DFT results

- baddeleyite (zirconium oxide), nearest-neighbor La_Zr–V_O pair, charge +2, spin 1/2, on the O site with 3 Zr at a mean 2.09 Å, about C1 symmetry, nucleus: Zr with 7 O at 2.07 to 2.22 Å, 4.37 Å from the atom with the most spin: PBEsol on HSE06 geometries CQ(⁹¹Zr) -39.4 MHz, Voronoi atomic spin population ρ 0.000 electrons
- HfZrO4 (hafnium zirconate) (Pc), nearest-neighbor Sr_Hf–Y_Hf pair, polar orthorhombic phase, Hf and Zr in alternate (001) planes, charge 0, spin 1/2, about C1 symmetry, nucleus: Zr with 7 O at 2.06 to 2.23 Å, 2.13 Å from the atom with the most spin: hybrid DFT (HSE06) (remark: a lower, rearranged state exists) CQ(⁹¹Zr) 29.6 MHz, EFG asymmetry parameter η 0.36, Voronoi atomic spin population ρ -0.022 electrons, l = 0 projected spin population in the atom's PAW sphere -0.002 electrons, integrated p spin density inside the atomic PAW sphere -0.001 electrons, atomic d spin population ρd (PAW sphere) -0.017 electrons